DFT results

GGA-PBEsol predicts that the (010) surface plane of ZnSr2GeN in P21/m, No. 11 (9.4 Å film) has a specific surface energy of 0.95 J/m^2.
GGA-PBEsol gives a (11-20) slab of ordered In0.5Ga0.5P0.75As0.25 (about 10 Å thick (on the ordered crystal's own axes), with Sb for the outermost As) a theoretical minimum vertical band gap of 1.188 eV.
MACE-MPA-0 (machine-learned potential) predicts that neutral V_Pd (site 2 of 2) in AuPd3Te8 in C2/m, No. 12 (36-atom cell, from the pure elements) has a ΔEf of 1.30 eV.
optPBE-vdW predicts that InPd2 in Pnma, No. 62 has a mean density of states in a window of roughly ±0.4 eV centred on EF of 0.407 states/eV per atom.
r2SCAN+SOC gives the (110) surface of Y2PtAg in P4/mmm (7.4 Å film) a work function φ of 3.20 eV.
r2SCAN+D3(BJ) predicts that WReNb2Se8 in Cm, No. 8 has an enthalpy of formation of -0.79 eV per atom.
HSE gives wurtzite ZnSe in P63mc a theoretical widest DOS gap near the Fermi level EF of 2.381 eV and a theoretical energy separation between the highest filled and lowest empty states of 2.381 eV. Experimentally, ZnSe (P63mc) has a band gap of 2.8 eV (wurtzite).
HSE predicts that the (110) surface plane of CoMoVTi in P4mm, No. 99 (4.3 Å film) has a work function φ of 4.33 eV.